Computed values

amorphous Ge₁₃Se₅₁Te₃₆ / r2SCAN+rVV10 (remark: a learned potential made the glass) / mass density (ρ): 4.81 g cm⁻³
amorphous C₉₁H₉ (2.639 g/cc) / r2SCAN+rVV10 (remark: a learned potential made the glass; this method failed its lab check; its conductivities tend to be low) / κAF at 100 K: 0.437 W m⁻¹ K⁻¹ / κAF at 150 K: 0.819 W m⁻¹ K⁻¹ / κAF at 200 K: 1.21 W m⁻¹ K⁻¹ / κAF at 250 K: 1.57 W m⁻¹ K⁻¹ / κAF at 400 K: 2.35 W m⁻¹ K⁻¹ / κAF at 500 K: 2.67 W m⁻¹ K⁻¹